Q: What does DFT-r2SCAN give for a Zn atom (bonded to 4 O; 3.39 Å from the defect) at interstitial H (charge -1; as H on metal; nearest metals Zn at 1.7 Å, Ga at 1.7 Å, Zn at 2.7 Å, Zn at 3.0 Å and Zn at 3.1 Å) in a-Ga-Zn-O (cation ratio Ga:Zn = 1:2) (remark: such values missed their lab check; a learned potential made the glass; usually not the lowest form at this charge)?
A: The quadrupole coupling C_Q of ⁶⁷Zn is 23.4 MHz and the field-gradient asymmetry η is 0.61.

Task: estimate the LAK on r2SCAN geometries result for a Zn atom (neighbours O at 2.02, 2.06, 2.08 and 2.31 Å; H at 1.65 Å; nearest metal Zn at 3.02 Å; 1.65 Å from the defect) at interstitial H (charge -1; as H on metal; nearest metals Zn at 1.7 Å, Zn at 1.8 Å, In at 2.9 Å, Zn at 3.0 Å and Zn at 3.2 Å) in amorphous In-Zn oxide (In:Zn = 1:2) (remark: such values missed their lab check; a learned potential made the glass; usually not the lowest form at this charge).
Answer: quadrupole coupling C_Q of ⁶⁷Zn -10.8 MHz and field-gradient asymmetry η 0.79

Task: estimate the HSE06 on r2SCAN geometries result for a Zn atom (bonded to 4 O; 3.96 Å from the defect) at an O vacancy holding one H (charge +1; as H on metal; the missing O was bonded to 1 In and 2 Zn; nearest metals Zn at 1.8 Å, Zn at 1.9 Å, In at 2.4 Å, In at 3.4 Å and Zn at 3.5 Å) in amorphous In-Zn oxide (In:Zn = 1:1) (remark: such values missed their lab check; a learned potential made the glass).
Answer: quadrupole coupling C_Q of ⁶⁷Zn -25.7 MHz

Q: What does DFT-r2SCAN give for a Zn atom (bonded to 4 O; to 3 O without the defect; 3.91 Å from the defect) at an O vacancy holding two H (charge 0; as two H on metals; the missing O was bonded to 1 Ga and 3 Zn; nearest metals Zn at 1.6 Å, Ga at 2.0 Å, Zn at 2.2 Å, Zn at 2.3 Å and Ga at 3.3 Å) in a-Ga-Zn-O (cation ratio Ga:Zn = 1:5) (remark: such values missed their lab check; a learned potential made the glass)?
A: The quadrupole coupling C_Q of ⁶⁷Zn is -38.5 MHz and the field-gradient asymmetry η is 0.48.

Task: estimate the r2SCAN with semicore states result for a Zn atom (bonded to 5 O at 2.02 to 2.13 Å) in amorphous In-Ga-Zn oxide (In:Ga:Zn = 5:1:6) (defect-free, quenched sample 7) (remark: such values missed their lab check; a learned potential made the glass).
Answer: quadrupole coupling C_Q of ⁶⁷Zn 24.5 MHz